DFT (r2SCAN) gives NbTi2 (Fd-3m) (remark: doubtful: two programs disagree under PBEsol) a DOS near EF (about ±0.2 eV) of 1.304 states/eV per atom.